Simulation summary

TaNbMo8 [Cmmm], +1% biaxial strain in the (001) plane | MACE-MPA-0 (machine-learned potential) | strain energy Es: 4.033 meV per atom | mean in-plane stress (negative in compression): 3.939 GPa